Calculated properties

ordered NbSe$_{0.5}$S$_{0.5}$ in Pmm2, #25, Pmm2 order with 50% unlike pairs; SevenNet-l3i5 (machine-learned potential); energy relative to the Pmm2 order with 25% unlike pairs: -18.98 meV/atom